First-principles data

Crystal & Symmetry & Theory & Result \\
\hline
CsRb2TlCl4 & I4/mmm & PBEsol & single-crystal elastic constant C33 40.99 GPa; single-crystal elastic constant C44 4.33 GPa; maximum phonon frequency at Γ (simulation cell) 146.3 cm^-1; ν_VRH 0.307; longitudinal sound velocity vl (polycrystalline) 2.709 km/s; transverse sound velocity vt of the polycrystalline aggregate 1.430 km/s \\
LiLaYC3O9F & P3m1 & PBEsol & formation enthalpy -2.43 eV/atom \\